First-principles data

P₃Sr(20-3) surface [C2/m, #12], SrP₅-terminated, with SrP beneath | r2SCAN meta-GGA | shift of the outer Sr atoms toward the vacuum, relative to the slab midplane: -0.29 Å
AsBBaS₄(001) surface [Pnma, #62], Ba-terminated, with 2 S beneath | r²SCAN+rVV10 | shift of the outer Ba atoms toward the vacuum, relative to the slab midplane: -0.36 Å
CoMnP(001) surface [Pnma, #62], Mn-terminated, with P beneath | r2SCAN meta-GGA | shift of the outer Mn atoms toward the vacuum, relative to the slab midplane: 0.02 Å
Er2RuIn [P4/mmm], (102) surface, ending in Er over RuIn | r2SCAN meta-GGA | shift of the outer Er atoms toward the vacuum, relative to the slab midplane: 0.24 Å
K₂Nd(NO₃)₅·2H₂O(110) surface [Fdd2, #43], terminated by O (out of O₃H), with O, NO (out of NO₂), a half-occupied layer of N, O (out of NO₂), OH, O₂H, K, NO₂, O₂H (out of O₃H) and O₂H beneath | r2SCAN meta-GGA | shift of the outer O atoms toward the vacuum, relative to the slab midplane: -0.80 Å
YMg2Pd [Cmcm], (010) surface, ending in Y over 2 Mg | r2SCAN meta-GGA | shift of the outer Y atoms toward the vacuum, relative to the slab midplane: -0.11 Å
Al₄Ga₂LaPt(001) surface [P4/mmm, #123], terminated by a half-occupied layer of La, with Ga beneath | r2SCAN meta-GGA | shift of the outer La atoms toward the vacuum, relative to the slab midplane: -0.35 Å
MnNiO₈Se₂(10-11) surface [P-3m1, #164], terminated by a half-occupied layer of Ni, with 2 O beneath | r²SCAN+U | shift of the outer Ni atoms toward the vacuum, relative to the slab midplane: -2.31 Å